Crystal  Symmetry  Case  Theory  Remark  Result
YLiS2  R-3m  -  r2SCAN+rVV10  -  ΔHf -2.1 eV per atom
AlBaH5  Pna21  -  HSE  -  calculated band gap 3.6 eV
MgAgAs-type BiPtPr  -  -  the RPA on formation and cohesion (on r2SCAN's orbitals)  -  random-phase-approximation (RPA) formation energy -1.06 eV per atom
Cu3BaO4  Cmmm  -  r²SCAN  -  theoretical density 5.45 g/cm^3; formation energy with respect to competing phases 11 meV per atom; atomisation energy per atom 4.44 eV per atom
VZnP2S6  C2  -  spin-polarised G₀W₀@HSE06  -  energy of the lowest unoccupied d state relative to the CBM (G0W0 on HSE06) 0.77 eV
YBiB2O6  R-3  -  r²SCAN  -  net magnetization 0.0 μ_B/atom
Co5Ti2SiB2  P4/mbm  -  r²SCAN  -  ΔHf -0.6 eV per atom
wurtzite lithium chloride  -  -  r2SCAN+rVV10  -  net magnetization 0.0 μ_B/atom
BrOF8As  Pna21  -  diffusion Monte Carlo on cohesion (with LDA's fixed nodes, against r2SCAN+rVV10)  -  DMC correction to the cohesive energy -0.18 eV per atom
CaLiN  Pnma  -  derived from r2SCAN and from AFQMC on cohesion (with the RPA's size correction)  -  AFQMC cohesive energy density 0.2474 eV/Å³
CaCo4Te4O12Br2  C2/c  -  derived from the RPA on the spins' coupling (on r2SCAN+U's orbitals)  too small to rank the orders  RPA stabilisation of the most favourable antiparallel state with respect to the ferromagnet 2.9 meV per magnetic atom
Hf2Ga  I4/mcm  -  r²SCAN  -  shear modulus of elasticity 71 GPa; elastic modulus 179 GPa
β-indium monoselenide  P63/mmc  (0001)-oriented surface  r2SCAN+rVV10  -  surface energy per unit area 0.1 J/m2
Ta3NaN5  Cmcm  (110)-oriented surface  r²SCAN  -  surface energy per unit area 1.2 J/m2
Zn3Hf2  Cmcm  -  r²SCAN  -  calculated band gap 0.0 eV
CsLi2O3H3  Cmcm  -  r²SCAN  -  ΔHf -1.6 eV per atom
VTiGeC  P63mc  double counting: fixed, bands: pbesol, kelvin: 600  PBEsol+DMFT at 600 K with a fixed double counting, paramagnetic  -  DMFT gap in the paramagnetic phase 0.0 eV; ratio of the DMFT effective mass to the band mass 1.27; DMFT Sommerfeld coefficient Cel/T per formula unit 11.7 mJ/(mol K²); largest dynamically screened local magnetic moment along a single axis in the paramagnetic phase (DMFT) 0.28 μ_B; largest single-axis instantaneous local moment from dynamical mean-field theory 1.82 μ_B
Zn2CaGe2  I4/mmm  -  r²SCAN  -  net magnetization 0.0 μ_B/atom
GaAg2LaGe  P4/nmm  (111)-oriented surface  r²SCAN  perhaps lowered by a distortion  surface energy per unit area 1.0 J/m2
SnPtMg  F-43m  -  r²SCAN  -  net magnetization 0.0 μ_B/atom
potassium hexahydroxoplumbate(IV)  R-3  -  r2SCAN+rVV10  -  shear modulus of elasticity 18 GPa; elastic modulus 47 GPa
Nb2V3Si  P63/mmc  -  r²SCAN  -  net magnetization 0.0 μ_B/atom
Mg2RhH4  Immm  -  r²SCAN  the crystal is unstable  H2 release energy 0.44 eV per molecule
Ti3CO2  Fddd  (103)-oriented surface  r²SCAN  -  work function 2.5 eV